Y₅AlSi₆O₂₁ (#5) was studied in r2SCAN, harmonic, where its lowest Γ-point optical phonon frequency (r2SCAN, negative if imaginary) equals 65 cm⁻¹, its highest q = 0 phonon frequency from the analytic part of the r2SCAN dynamical matrix equals 1088 cm⁻¹, its r2SCAN minimum phonon frequency ω_min over cell-doubling modes (< 0 if imaginary) equals 50 cm⁻¹, its most negative vibrational frequency with the r2SCAN meta-GGA (0 if all frequencies are real) equals 0 cm⁻¹, its r²SCAN maximum phonon frequency ω_max equals 1124 cm⁻¹ and its r2SCAN phonon frequency averaged over all modes equals 463 cm⁻¹.
Bi2Mg8O11 (Aem2) was studied in r2SCAN+U, where its calculated electronic band gap equals 1.63 eV.
Within r²SCAN, Pd3AgSn4 (P63/mmc) is found to have a B0 of 101 GPa.
Within r²SCAN, LiIrPd₃Zn₃ (#166) is found to have a B0 of 161 GPa.
Ag₂CdSiSe₂S₂ (#5) was studied in r²SCAN, where its G equals 16 GPa and its elastic modulus equals 43 GPa.
Within r²SCAN, Bi2Cd3I12 (P-31m) is found to have a magnetic moment of 0.00 Bohr magnetons per atom.
Within r²SCAN, HfTiGa₄ (#119) is found to have an atomic volume of 16.3 Å3/atom.
Within r2SCAN+rVV10, the thorium monosilicide (111) surface (#63) is found to have a specific surface energy of 1.37 J m⁻².